Simulation summary

MgHgSn2P4 (space group I-4) was studied in MS-PBEl, where its formation energy per atom equals -0.16 eV/atom.